Simulation summary

Task: estimate the r2SCAN+rVV10 with HSE06 band edges result for the point defect Li_Sr in SrSn3S4 in No. 6 (at the chemical potential limit most favorable to the defect).
Answer: formation energy with the Fermi level at midgap -0.04 eV

Task: estimate the r2SCAN with HSE06 band edges result for the point defect v_Ba in BaNdGaO4 in No. 19 (at the chemical potential limit most favorable to the defect) (remark: further charges may be stable).
Answer: formation energy with the Fermi level at midgap 0.52 eV

Task: estimate the r2SCAN with HSE06 band edges result for Er on Ag's site in delafossite AgRhO2 (in the growth that favours it most) (remark: further charges may be stable).
Answer: formation energy with the Fermi level at midgap 5.15 eV

Q: What does r2SCAN with HSE06 band edges give for the point defect Li_i in Rh2O3(II) (at the chemical potential limit most favorable to the defect)?
A: The formation energy with the Fermi level at midgap is 2.77 eV.